Computed values

crystal, symmetry, case, functional, remark, result
Pd5Zn2Al, I4/mmm, "(100) surface, 4.0 Å film", DFT-HSE06, doubtful: it includes the strain energy of another functional's geometry, surface energy 1.32 J/m2
Cd3Hg2Zn2S7, "R3m, No. 160", "P dopant on a S site (next to 3 Cd and 1 Hg), 3.57% P substitution", optB88-vdW+U, "doubtful: the moment doesn't fit the electron count, so bands are partly filled on this k-mesh", net spin moment of the cell 0.557 μB; largest spin moment on one atom 0.102 μB
Zr2Pt2AlBi, I-42d, "(110) surface, 6.7 Å film", DFT-HSE06, -, work function 3.95 eV
BaSrCdHg3, "R3m, No. 160", -, DFT-r2SCAN, -, density of states within about 0.4 eV of the Fermi level 0.658 states/eV per atom; energy of mixing from BaSrHg4 and BaSrCd4 in the F-43m structure -13.12 meV/atom
B5P2AsSb2, C2, "(100) surface, 3.8 Å film", DFT-HSE06, doubtful, work function 4.65 eV
Cr3Ni5, "Cmmm, No. 65", "Co dopant on a Ni site (site 1 of 3), 1/20 substitution", DFT-r2SCAN, doubtful: the cell isn't fully relaxed, density of states within about 0.4 eV of the Fermi level 1.031 states/eV per atom; spin polarisation near the Fermi level 17.87 %; net spin moment of the cell 19.38 μB; largest spin moment on one atom 2.671 μB
ThNAt, "P4/nmm, No. 129", "2D sheet, 1-layer slab", rVV10, -, cleavage energy 0.37 J/m2
titanium trialuminide, "I4/mmm, No. 139", -, r2SCAN+D3(BJ)-ATM, -, density of states within about 0.4 eV of the Fermi level 0.352 states/eV per atom
dinickel germanide, "P-62m, No. 189", "Al dopant on a Ge site (site 1 of 2), 1/9 substitution", SCAN+rVV10, -, density of states within about 0.4 eV of the Fermi level 0.562 states/eV per atom
LaMnSbO6, "P312, No. 149", "(11-20) surface plane, film thickness 10.2 Å", vdW-DF-cx, -, electron affinity 4.86 eV
BaCaAu10, Pmmm, "neutral Au vacancy (site 2 of 5), 24-atom cell, from the pure elements", DFT-r2SCAN, -, formation energy 0.79 eV
MnFe2Ni2, R-3m, "(0001) surface, 8.0 Å film", HISS, -, calculated band gap 0.00 eV
Ti5Si3, P63/mcm, "Sb substituting for Si, 1 in 18", TM, -, density of states within about 0.4 eV of the Fermi level 0.715 states/eV per atom
D022 vanadium trialuminide, -, "Zr dopant on an Al site (site 2 of 2), 16.7% Zr substitution", DFT-r2SCAN, -, lattice constant a 3.879 Å; lattice constant c 8.481 Å; mean distance from the doped site to its 12 nearest neighbours 2.829 Å; change in volume per atom 10.47 %
MgTi4O8, "I-4m2, No. 119", -, vdW-DF2, "doubtful: the average over energy may be far from the value at the Fermi level itself, and can even change the other way", density of states within about 0.4 eV of the Fermi level 0.387 states/eV per atom
Y3PSe2, "P-3m1, No. 164", -, rMS-RPBEl, -, density of states within about 0.2 eV of the Fermi level 0.381 states/eV per atom